WCl3Br in C2/m, at 0.5 GPa
functional: r2SCAN+D3(BJ)
volume: 24 A^3/atom

As$_4$S$_3$ (tetraarsenic trisulfide) in R-3m
functional: HSE06+D3(BJ)
remark: doubtful: it includes the strain energy of another functional's geometry
formation energy: -0.1 eV atom⁻¹

TlCoRhTi in I-4m2, with the lattice vectors of TiRhCoCd
functional: LDA
average DOS within approximately ±0.2 eV of the Fermi level: 0.852 states/eV per atom
Fermi velocity averaged over the Fermi surface: 2.477 10⁵ m/s
degree of spin polarisation around E$_F$: 18.15 %
highest spin moment of any atom: 0.536 μB

K2SnCl4I2 in I4/mmm
functional: PBEsol
lowest ω$_{opt}$(Γ) (< 0 if imaginary): -51.37 cm-1
strong optical absorption onset E$_{onset}$ at 10 μm⁻¹: 4.909 eV
spectral reflectance at 589 nm: 13.37 %
index of refraction n for 589 nm light: 2.136
k (589 nm): 0.168
index of refraction n for 193 nm light: 1.958

Ni$_4$PdCo in C2/m
functional: PET-OMat-S (machine-learned potential)
polycrystalline shear modulus in the Voigt-Reuss-Hill approximation: 84.32 GPa
modulus of elasticity (Hill average): 220.2 GPa
Poisson's ratio ν$_H$ in the Hill approximation: 0.305
longitudinal sound velocity v$_l$ (polycrystalline): 5.623 km/s
transverse elastic wave velocity in the polycrystal: 2.976 km/s
Debye temperature (elastic): 437.1 K

CSi5 in P3m1
functional: LDA
average DOS within approximately ±0.4 eV of the Fermi level: 0.101 states/eV per atom

TiCo4Ge3 in I4/mmm, -2.4% biaxial strain in the (001) plane
functional: PET-OMat-S (machine-learned potential)
volume: 12 A^3/atom

C4H5IN2O in P-1, at 4 GPa
functional: PBEsol+D3
hole effective mass m$_h$* harmonically averaged over directions: 2.463 m0

MoWSSe$_3$ in P2$_1$/m, external pressure of 1.5 GPa
functional: vdW-DF2
calculated smallest direct gap: 1.234 eV

Fe$_2$YO$_6$ in P-31m
functional: SCAN+rVV10
volume: 11 A^3/atom

BiAgRbCs in P2$_1$/m
functional: PET-MAD-S 1.6 (machine-learned potential)
bulk modulus: 15 GPa

Rb2Li2ZrS4 in C2
functional: PBEsol
formation energy: -1.3 eV atom⁻¹